Computed values

VMo2O8 [P-3m1] | LDA | net magnetic moment μ 0.09 Bohr magnetons per atom
monoclinic PbNiRb2O4 [P2/m] | HSE06 | net magnetic moment μ 0.25 Bohr magnetons per atom
trigonal CrMnTiO6 [P312], +3.6% shear, axes [0001] and [1-100] | r2SCAN (remark: not the ground state) | net magnetic moment μ 0.56 Bohr magnetons per atom
Co3Ag2Cu2 [I4mm] | PBEsol | net magnetic moment μ 0.68 Bohr magnetons per atom
orthorhombic Cu5Co9 [Amm2], (001) biaxial strain, ε_∥ = +3.6%, ε_⊥ = 0 | PBEsol | net magnetic moment μ 1.05 Bohr magnetons per atom
Sr2Fe2OSe2F2 [I4/mmm], spins ferromagnetic | HSE06 | net magnetic moment μ 0.89 Bohr magnetons per atom
ZrVS3Se [Pm], -1.5% uniaxial strain along [010] | rVV10 | net magnetic moment μ 0.17 Bohr magnetons per atom
tetragonal CuDyOSe [P4/nmm], -1.5% biaxial strain parallel to (100) | HSE06 | net magnetic moment μ 1.25 Bohr magnetons per atom